DFT results

(CH3)2NNH2 adsorbed on Ru(0001) precovered with 0.6 cymene per nm² (1.59 nm² cell, cymene: p-cymene) was studied in optB88-vdW//rev-vdW-DF2 (remark: the same calculation in rev-vdW-DF2 missed its lab check on clean surfaces), where its E_ads (negative if bound) equals -1.56 eV.